Simulation summary

* amorphous HfO2 with 6.7 OH per nm², then with OH replaced by Cl at 3.3 per nm², recoil ejection of Hf from the surface, kick along the outward normal to the Hf atom, which has 5 Hf-O and 2 Hf-Cl bonds to the surface and lies 3.39 Å below the highest atom, 1.19 nm² cell at 0 K, one trajectory after a recoil of 15.57 eV, the departing fragment being the kicked atoms with any ligands that hung on them, less any that have broken away: r2SCAN molecular dynamics (remark: may be off, as the trajectory didn't conserve energy well; a learned potential made the glass) force pulling the departing fragment back (at 494.31 fs) 4.47 eV/Å, force pulling the departing fragment back (at 556.88 fs) 0.67 eV/Å